First-principles data

Crystal; Case; Method; Remark; Result
α-cristobalite SiO2(101) terminated by 4.9 non-geminal single silanol groups per nm²; reaction O-H* + SiMe3(OEt) → O-SiMe2(OEt)* + CH4 (first ligand exchange), 1.63 nm² simulation cell; r²SCAN+rVV10; this method missed its lab check on barriers; "Ea from the adsorbed state 1.95 eV; ΔETS with reactants at infinite separation as reference 1.08 eV; reverse barrier from the adsorbed products 3.24 eV; energetic span of the reaction path, desorption included (largest rise from any state to a later one) 1.95 eV"
otherwise H-covered Si(001)-2×1, with one Ga atom just under the site; reaction SiH2Cl2(g) → SiH2Cl* + Cl* (dissociative adsorption) at the two atoms of one dimer (bare Si and bare Si), 2.36 nm² cell; RPBE//r²SCAN+rVV10; r2SCAN+rVV10 missed its lab check on barriers; "Ea from the adsorbed state 0.31 eV; ΔETS with reactants at infinite separation as reference 0.55 eV; energy barrier of the reverse step 1.64 eV; overall barrier height, largest energy difference between any state and a later, higher one 0.55 eV"
Cl-covered Ge(111); "reaction PH3(g) + Cl* → PH2* + HCl(g) (exchange with a surface group; the two bonds swap partners) at a surface Ge atom, 1.25 nm² cell"; RPBE//r²SCAN+rVV10; "not checked against measurements; a higher saddle may lie on the way; the saddle covers only a later part of the step"; "Ea from the adsorbed state 2.12 eV; ΔETS with reactants at infinite separation as reference 2.18 eV; reverse barrier from the adsorbed products 1.91 eV; energetic span of the reaction path, desorption included (largest rise from any state to a later one) 2.18 eV"
otherwise unpassivated Si(001)-(2×1); "reaction BCl* → B* + Cl* (decomposition of an adsorbed fragment; the group's Cl moves to a surface Si atom that is two bonds from its site) bridging the two atoms of one dimer (Si and Si), 2.36 nm² simulation cell"; rev-vdW-DF2//r²SCAN+rVV10; r2SCAN+rVV10 missed its lab check on barriers; "Ea 1.07 eV; energy barrier of the reverse step 0.55 eV"
AlN(10-10) clean surface; "reaction NH3(g) → NH2* + H* (dissociative adsorption; NH2 goes to the Al atom and H to the N atom) at two bonded surface atoms (bare Al and bare N), 1.23 nm² simulation cell"; RPBE//r²SCAN+rVV10; r2SCAN+rVV10 missed its lab check on barriers; "Ea from the adsorbed state 0.73 eV; ΔETS with reactants at infinite separation as reference -0.65 eV; energy barrier of the reverse step 1.29 eV"
amorphous silicon oxycarbide with 9% C and no H (modelled as Si42C10O64); reaction Si-O + H2 → Si-H + H-O of one molecule with one Si-O bond, at the bond with the lowest transition state found; PBE0-D3(BJ) on r²SCAN+rVV10 geometries; "barely checked against measurements; the glass is a bond-switching model; probably about 0.2 eV too low, to judge by coupled cluster on molecules"; activation energy relative to the molecule's lowest-energy state next to the bond 1.53 eV
hydroxyl-covered α-Al2O3(0001) surface bearing 15.3 bridging OH groups nm⁻²; reaction O-H* + TaCl5 → O-TaCl4* + HCl (first ligand exchange), 1.37 nm² simulation cell; HSE06-D3(BJ)//r²SCAN+rVV10; "r2SCAN+rVV10 missed its lab check on barriers; a lower path may exist"; "ΔE‡ (from an intermediate) 0.87 eV; ΔETS with reactants at infinite separation as reference -1.07 eV; ΔE‡_rev (referenced to an intermediate) 0.71 eV; energetic span of the reaction path, desorption included (largest rise from any state to a later one) 0.90 eV"
amorphous Si3N4 with 4.3×10¹⁴ cm⁻² NH2 and 4.3×10¹⁴ cm⁻² NH; "reaction N-[C4H8O]* + Hf(OtBu)4 → N-Hf(OtBu)3* + [C4H8O]OtBu* (Hf(OtBu)4 = tetrakis(tert-butoxo)hafnium) at a full inhibitor layer of butanal (bound by butanal → C4H8O*; 0.9 per nm²), 1.16 nm² periodic slab model"; HSE06-D3(BJ)//r²SCAN+rVV10; "not checked against measurements; a higher saddle may lie on the way; an unconfirmed saddle; crowded by its periodic images; its edge-sharing tetrahedra may be unusually reactive; one patch of a glass that a learned potential made; the slab has a lower form"; activation barrier relative to the adsorbed state 2.95 eV